Simulation summary

[HSE06] amorphous InGaZnO4 quenched at 3 K/ps, O vacancy (charge +1; the missing O was bonded to 1 Ga and 2 Zn; nearest metals Ga at 1.5 Å, Zn at 2.0 Å, Zn at 2.0 Å, Ga at 2.9 Å and Ga at 3.0 Å) (remark: not checked against measurements; a learned potential made the glass): energy relative to the average of the states with one more and one fewer electron (positive means this form is never stable) = 0.56 eV
[HSE06] amorphous gallium-zinc oxide (5:1 Ga:Zn), O vacancy (charge +1; the missing O was bonded to 3 Ga and 1 Zn; nearest metals Ga at 1.7 Å, Ga at 2.1 Å, Ga at 2.1 Å, Zn at 2.7 Å and Ga at 3.5 Å) (remark: not checked against measurements; a learned potential made the glass): energy relative to the average of the states with one more and one fewer electron (positive means this form is never stable) = 1.11 eV